Simulation summary

formula  symmetry  system  functional  remark  result
triclinic SnGe$_3$Se$_4$S$_4$  No. 1  -  DFT-LDA  -  hole mass (harmonic mean over directions) 0.524 m_e
monoclinic GaAl$_3$Sb$_4$  No. 9  neutral Al monovacancy (site 3 of 3), 32-atom cell, from the pure elements  MACE-MPA-0 (machine-learned potential)  -  formation energy 1.59 eV
TaW5Mo6  Immm  -  SevenNet-l3i5 (machine-learned potential)  -  shear modulus (Hill average) 65.85 GPa; Young's modulus (Hill average) 183.0 GPa; Poisson's ratio (Hill average) 0.390; longitudinal speed of sound in a polycrystal 5.038 km/s; transverse speed of sound in a polycrystal 2.142 km/s; elastic Debye temperature 285.1 K
Mo2GaC  -  (10-10) film, about 8 Å thick, with Sn for the outermost Ga  r2SCAN meta-GGA  -  calculated band gap 0.00 eV
monoclinic Ba$_6$Ag$_5$Ga  No. 12  Zn incorporated on the Ag sublattice (site 3 of 3), 1 in 10  DFT (PBEsol)  -  density of states within about 0.4 eV of the Fermi level 0.779 states/eV per atom
skutterudite BaFe$_4$Sb$_{12}$  -  Os incorporated on the Fe sublattice, 1 in 8  HSE06 hybrid DFT  -  density of states within about 0.4 eV of the Fermi level 0.207 states/eV per atom; spin polarisation near the Fermi level 51.54 %; net spin moment of the cell 16 μB; largest spin moment on one atom 3.146 μB
tetragonal La$_2$IrPt$_3$Si$_4$  No. 115  Ga incorporated on the Pt sublattice (4-fold site), 1 in 12  DFT (PBEsol)  -  density of states within about 0.4 eV of the Fermi level 0.475 states/eV per atom
hexagonal Y$_2$Ni$_3$Cu  No. 194  neutral Y monovacancy, 36-atom cell  HSE06 hybrid DFT  -  density of states within about 0.4 eV of the Fermi level 0.382 states/eV per atom
tetragonal TaPdZn$_2$  No. 123  -  MS-PBEl  -  density of states within about 0.2 eV of the Fermi level 0.403 states/eV per atom; mean Fermi velocity 5.715 10⁵ m/s
orthorhombic Ga$_3$Al$_2$P$_4$Sb(010)  No. 44  7.9 Å film  DFT-LDA  -  electron affinity 4.37 eV
orthorhombic Ta$_3$B$_4$  No. 71  -  r²SCAN+rVV10  -  calculated band gap 0.00 eV
Hf2V3Rh  R-3m  neutral V-on-Hf antisite, 24-atom cell, from the pure elements  optB88-vdW  doubtful: it includes the strain energy of another functional's geometry  formation energy 1.06 eV
tetragonal La$_3$Si$_2$C$_2$(100)  No. 139  9.5 Å film  DFT-LDA  doubtful: it includes the strain energy of another functional's geometry  surface energy 1.33 J/m2
tetradymite-type Sb$_2$SeTe$_2$  -  Fe incorporated on the Sb sublattice, 1 in 14  r²SCAN+rVV10  -  net spin moment of the cell 5 μB; largest spin moment on one atom 3.696 μB
monoclinic Li$_2$Ta$_3$N$_5$(110)  No. 12  7.7 Å film  HSE06 hybrid DFT  -  calculated smallest direct gap 0.597 eV
rhombohedral Fe$_6$Si  No. 166  Ru incorporated on the Fe sublattice (next to 8 Fe), 1 in 24  OFR2  -  density of states within about 0.4 eV of the Fermi level 0.763 states/eV per atom; spin polarisation near the Fermi level -11.51 %; net spin moment of the cell 52.74 μB; largest spin moment on one atom 2.446 μB
cubic Rb3Bi  Fm-3m  -  HISS+SOC  -  calculated band gap 0.24 eV
γ-GaSe  R3m  Ta substituting for Se (site 1 of 2), 12.5% Ta  r²SCAN+rVV10  -  calculated gap between filled and empty levels 0.000 eV
tetragonal Cs$_2$TaSI$_5$  No. 107  P incorporated on the S sublattice, 1 in 4  rev-vdW-DF2  -  net spin moment of the cell 1.001 μB; largest spin moment on one atom 0.173 μB
bct Sn(001)  No. 139  11.8 Å film  r2SCAN meta-GGA  doubtful  density of states within about 0.2 eV of the Fermi level 0.589 states/eV per atom
tetragonal Y$_2$RhAl$_4$Ge$_2$(100)  No. 139  6.2 Å film  N12  -  calculated band gap 0.00 eV
Ag2ZnSnS4  I-42m  -  HSE06 hybrid DFT  -  formation energy -0.47 eV/atom
tetragonal Rb$_2$CuAuCl$_6$  No. 139  neutral Cl on the Au site, 40-atom cell  r2SCAN meta-GGA  -  mean outward shift of the defect site's first shell of neighbours 0.440 Å; largest shift of a host atom 0.440 Å
CuI2O6  P21  S substituting for O (site 3 of 6), 1 in 24  r2SCAN meta-GGA  -  substitution energy 2.07 eV
monoclinic GaAl$_2$N$_3$  No. 12  O incorporated on the N sublattice (site 1 of 4), 1 in 18  HSE06 hybrid DFT  -  substitution energy -0.05 eV
BSe  -  Si incorporated on the B sublattice in a sheet, 1 in 32  r2SCAN meta-GGA  -  work function 2.78 eV
Hf3Zr3GaBi2  P-62m  -  r²SCAN-L  doubtful: it includes the strain energy of another functional's geometry  formation energy -0.40 eV/atom
CaCuBN  P4/nmm  Pb substituting for Ca, 1 in 8  rev-vdW-DF2  -  density of states within about 0.4 eV of the Fermi level 0.261 states/eV per atom
Cu3Au-type MnPt$_3$(311)  -  7.0 Å film  DFT-LDA  -  work function 5.28 eV
tetragonal K$_2$NaZnF$_6$  No. 87  Sr incorporated on the K sublattice, 1 in 6  SG4  doubtful: it includes the strain energy of another functional's geometry  substitution energy -5.76 eV
monoclinic CsRbHOCl(010)  No. 8  12.9 Å film  HSEsol  -  electron affinity 1.20 eV
cubic CaZnSn  No. 216  Cd incorporated on the Sn sublattice, 1 in 8  vdW-DF2  doubtful: it includes the strain energy of another functional's geometry  substitution energy 0.51 eV